bare (110) face of tungsten, reaction EtOH → OEt* + H* (by O-H scission; EtOH = ethanol), 1.13 nm² cell by r2SCAN+rVV10 (remark: this method missed its lab check on barriers) => transition-state energy relative to the adsorbed state 0.31 eV, apparent activation energy relative to the separated reactants -0.83 eV
Mg cluster with 3 atoms on Cu(111), unreacted with the surface by r2SCAN+rVV10 (remark: this method missed its lab check; the program warned about an electronic state) => energy of the heaped or upright form less the flat-lying form 3.08 eV
free-standing (111) slab of polar orthorhombic (Pca21) ZrO2 with 4 cation layers, polar axis c, with 4 H2O taken up on each face and 1 × (H⁺ taken off on the positive face and H⁺ added on the negative face) per 46 Å² cell by r2SCAN+rVV10 (remark: not checked against measurements) => average bond length in cation layer 1 from the positive polar surface 2.170 Å, average bond length in cation layer 2 from the positive polar surface 2.151 Å, average bond length in cation layer 3 from the positive polar surface 2.148 Å, average bond length in cation layer 4 from the positive polar surface 2.148 Å
the reaction C2H5* → CH3CH* + H* on N-terminated ε-TaN(10-11) by harmonic transition-state theory on rev-vdW-DF2 (remark: this method missed its lab check on barriers) => log10 of the forward rate constant in s⁻¹ at 200 °C 6.0, log10 of the forward rate constant in s⁻¹ at 300 °C 7.3, log10 of the forward rate constant in s⁻¹ at 400 °C 8.3, log10(k_rev/s⁻¹) at 300 °C, per site at unit coverages 1.8
low-density amorphous InGaZnO4 (5.24 g/cm³), O atom (bonded to 2 In and 1 Ga at 1.95 to 2.07 Å), defect-free, quenched sample 6 by r²SCAN (remark: such values missed their lab check; a learned potential made the glass) => C_Q(¹⁷O) 5.43 MHz, quadrupolar asymmetry parameter ηQ 0.46
cubic Ti2C, r2SCAN structure by r²SCAN => ρ₀λ product (constant mean free path approximation) 24.0 ×10⁻¹⁶ Ω m²
SiICH2CHCH2 adsorbed on the (111) facet of CoSi2 with Si as the terminating layer by rev-vdW-DF2 (remark: this method missed its lab check) => formation energy with CH4(g), SiH4(g), HI(g) and H2(g) as reference species 0.86 eV
AlH(CH3) adsorbed on the Al/Ir-terminated IrAl(110) surface by rev-vdW-DF2 (remark: this method missed its lab check; a bond is so stretched that an adsorbate may be little more than its pieces) => ΔEf vs. Al(s) and CH4(g) -1.83 eV
Li adsorbed on free-standing single-layer 2H-MoSe2 by dielectric-dependent range-separated hybrid r2SCAN (remark: the defect holds the carrier little better than the perfect sheet does; a charge is only barely stable; such values missed their lab check) => (-1/0) level relative to the valence band maximum 2.43 eV, (-1/0) level's depth below the conduction band minimum 0.00 eV, charge-state transition energy E(0/-1) on the absolute vacuum scale -3.55 eV
InN, P interstitial (P_i) by DD-RSH-CAM + a hydrogenic model with r2SCAN's band mass (remark: an unsure finite-size correction; a lower state may be missing; this method missed its lab check) => (0/+1) level relative to the valence band maximum 0.68 eV, (0/+1) level's depth below the conduction band minimum 0.00 eV
(11-23) symmetric tilt grain boundary about the [1-100] axis in hcp Hf by LAK + Landauer transport (remark: the same calculation in r2SCAN missed its lab check) => specific resistance (resistance × area) 4.04 fΩ m², mean electron reflection probability 68.2 %, ballistic Landauer conductance per unit area 0.1687 ×10¹⁵ S/m²
hydrolytic cleavage of the silicon–oxygen bond of the SiO2 model compound SiF3-OSiH3 facilitated by aqueous H2SO4, 3 further explicit waters, etchant at 1 mol/L, its parts already together, associative path by PBE0-D3(BJ)/SMD//B3LYP-D4 (remark: this method missed its lab check) => Gibbs energy ΔG of the post-reactive complex relative to the reactants at infinite separation (25 °C) 37.1 kJ/mol
CH2CHC* dissociation to CHCHC* + H* over Si-terminated TiSi(210) (lattice constants b < c < a) by RPBE//rev-vdW-DF2 => activation energy from the adsorbed reactant 1.00 eV
amorphous Al2O3 film surface with an areal OH density of 7.2/nm², reaction [C6H6N]* + MoOCl4 → Cl* + [C6H6N]MoOCl3 at a full inhibitor layer of aniline (bound by aniline + OH* → C6H6N* + H2O; 4.5 per nm²), less one molecule per cell,, 1.11 nm² cell by r2SCAN+rVV10 (remark: not checked against measurements; one patch of a glass that a learned potential made; the slab has a lower form) => ΔE_rxn (separated reactants → separated products) -0.38 eV
isolated neutral Ca–Tl atom pair, lowest electronic state found, classical scattering by the repulsive part of the potential, by centre-of-mass energy by scalar-relativistic ωB97M-V (remark: not checked against measurements) => momentum-transfer cross section at 100 eV 4.90 Å², momentum-transfer cross section at 300 eV 2.95 Å², momentum-transfer cross section at 1000 eV 1.59 Å², momentum-transfer cross section at 3000 eV 0.832 Å²
amorphous oxide of In and Zn in the atomic ratio 1:2, In atom (neighbours O at 2.05, 2.13, 2.16, 2.19 and 2.22 Å; nearest metal Zn at 3.05 Å; 3.3 Å from the defect) at interstitial H (charge 0; as H on metal; nearest metals Zn at 1.7 Å, In at 2.2 Å, Zn at 2.3 Å, Zn at 2.7 Å and In at 3.2 Å) by HSE06 on r2SCAN geometries (remark: a learned potential made the glass; the structure isn't a minimum in HSE06; this form is never the stable one in HSE06) => integrated s spin density within the atom's PAW sphere -0.001 electrons, p-projected spin density integrated over the atomic PAW sphere -0.002 electrons, d-orbital spin population in the atom's PAW sphere 0.000 electrons
clean β2(2×4) reconstruction of GaAs(001), reaction Zn(CH3)2(g) → ZnCH3* + CH3* (dissociative adsorption; ZnCH3 goes to the As atom and CH3 to the Ga atom) at a threefold atom at the trench's edge and the dimer atom that it bears (bare Ga and bare As), 2.55 nm² cell by ωB97M-V//r2SCAN+rVV10 (remark: not checked against measurements) => adsorption energy before reaction (negative if bound) -0.48 eV, energy of reaction, from isolated reactants to product -1.42 eV
AlCl3(ads) → AlCl2(ads) + Cl(ads) on the Rh(211) surface by harmonic transition-state theory on optB88-vdW//rev-vdW-DF2 (remark: the same calculation in rev-vdW-DF2 missed its lab check on barriers; it probably has a faster way to split) => log10 of the forward rate constant in s⁻¹ at 200 °C 12.2, log10 of the forward rate constant in s⁻¹ at 300 °C 12.3, log10 of the forward rate constant in s⁻¹ at 400 °C 12.3, log10(k_rev/s⁻¹) at 300 °C, per site at unit coverages 8.8, log10 of the reactive sticking probability at 300 °C 0.0
amorphous HfO2 with 6.7 OH per nm², reaction HfCl4 → HfCl3* + Cl* at a full inhibitor layer of (dimethylamino)trimethylsilane (bound by SiMe3(NMe2) + H* → SiC3H9* + C2H7N; 2.5 per nm²), 1.19 nm² cell by HSE06-D3(BJ)//r2SCAN+rVV10 (remark: not checked against measurements; one patch of a glass that a learned potential made) => reaction energy from the separated reactants to the adsorbed products -1.73 eV
tetragonal PbTiO3 (P4mm), Cl on O's site, on the 1b site with 1 Ti neighbours at a mean 1.76 Å by HSE (remark: this method missed its lab check on levels) => zero-phonon line energy E_ZPL for capture of a hole by the defect with charge 0 2.32 eV, reorganisation energy λ for hole capture by a centre of charge 0 0.90 eV, mean phonon energy ħω for hole capture at q = 0 83 meV, lower limit of the Huang-Rhys parameter for hole capture at q = 0 10.8, crossing-point barrier for nonradiative multiphonon hole capture by the center in charge state 0 0.56 eV, emission peak energy for radiative hole capture in charge state 0 1.42 eV
C6H5NH2 adsorbed on bare Mo(110), coverage 0.89 per nm², intact by vdW-DF2 (remark: the same calculation in r2SCAN+rVV10 missed its lab check) => electronic adsorption energy ΔE_ads, exothermic negative -1.31 eV
tetragonal (P42/nmc) Hf0.5Zr0.5O2 co-doped with 12.5 at.% In and 12.5 at.% Nb (cation basis), stress-free, one quasi-random Hf12Zr12In4Nb4O64 cell by GGA-PBEsol (remark: the same calculation in r2SCAN+rVV10 missed its lab check; the tetragonal cell is distorted, and is tetragonal only on average; the cell is held, and may deform if free; linear only in small fields; functionals disagree widely) => average low-frequency dielectric constant at constant strain 75.1, lowest principal static κ at fixed strain 19.7, intermediate principal static dielectric constant at constant strain 78.7, highest principal static relative permittivity at constant strain 126.9
Si(001)-(2×1) with SB steps having rebonded edges and Cl passivation away from the reaction site, reaction CH3* + H* → CH4(g) (recombinative desorption) at two neighbouring rebonded atoms at a step's foot (Si-CH3 and Si-H), 4.73 nm² cell by transition-state theory on HSE06-D3(BJ)//r2SCAN+rVV10 with a ωB97M-V cluster correction (remark: r2SCAN+rVV10 missed its lab check on barriers; a state with two lone dangling bonds may have a lower, spin-polarized form) => log10 of the rate constant in s⁻¹ at 400 °C -10.8, log10 of the rate constant in s⁻¹ at 600 °C -5.3, log10 of the rate constant in s⁻¹ at 800 °C -1.8, log10 of the rate constant in s⁻¹ at 1000 °C 0.6
isolated neutral F–Ar atom pair, lowest electronic state found, classical scattering by the repulsive part of the potential, by centre-of-mass energy by scalar-relativistic PBE0 (remark: not checked against measurements) => momentum-transfer cross section at 100 eV 2.16 Å², momentum-transfer cross section at 300 eV 1.26 Å², momentum-transfer cross section at 1000 eV 0.575 Å², momentum-transfer cross section at 3000 eV 0.228 Å²
bare (0001) face of cobalt, reaction WCl5 → WCl4* + Cl*, 0.84 nm² cell by r2SCAN+rVV10 (remark: this method missed its lab check on barriers) => apparent activation energy relative to the separated reactants -4.03 eV
Al3Ti (I4/mmm, no. 139), missing Al atom (v_Al), D022 structure by RPBE + transition-state theory with r2SCAN vibrations (remark: the same calculation in r2SCAN missed its lab check on diffusion in compounds) => log₁₀ of the defect's own diffusivity parallel to c (cm²/s, not multiplied by defect concentration) at 300 °C -11.3
aqueous cleavage of the B-O bond of B(OH)2-OSi(OH)3 (a cluster model of borosilicate glass) by HF with acetic acid, 3 further explicit waters, etchant at 1 mol/L, its parts already together, associative path by r2SCAN-D4/SMD//B3LYP-D4 (remark: this method missed its lab check; in ωB97M-V/SMD it lies below a neighboring minimum, so is no barrier from that side) => relative Gibbs energy of TS2 (hydrogen transfer, 25 °C, separated reactants as zero) 12.0 kJ/mol
one Ag atom on free-standing pristine monolayer 1H-WSe2, at 2% biaxial tension, where it lands by r2SCAN+rVV10 => Bader partial charge of silver 0.13 e, atomic moment of silver by Hirshfeld analysis 0.53 Bohr magnetons, net magnetic moment (spin) 1 Bohr magnetons, shortest Ag–Se interatomic distance 2.87 Å
RuCp2 adsorbed on bare α-MoO3(010), coverage 0.77 per nm², intact by r2SCAN+rVV10 (remark: the gap nearly closes, so it's sensitive to the cell and method) => E_ads,nl (nonlocal dispersion part of the adsorption energy) -0.42 eV
B-Ta2O5 (C2/c, no. 15), W interstitial (W_i) by HSE => shortest W–O separation, defect charge +6 1.81 Å, shortest W–O separation, defect charge +5 1.82 Å, shortest W–O separation, defect charge +4 1.83 Å, shortest W–O separation, defect charge +2 1.98 Å, shortest W–O separation, defect charge +1 2.04 Å, shortest W–O separation, defect charge 0 2.07 Å
dissociative electron ionisation of an isolated HfCl3I molecule giving neutral HfCl2I, Cl⁺ and 2 outgoing electrons by r2SCAN-D4//ωB97X-D3(BJ) (remark: not checked against measurements) => thermochemical threshold Eth(0 K) 18.27 eV
gaseous SiHBr, name: bromosilylene by CCSD(T)//ωB97X-D3(BJ) => ionization energy without geometry relaxation 9.37 eV, adiabatic ionization energy 9.03 eV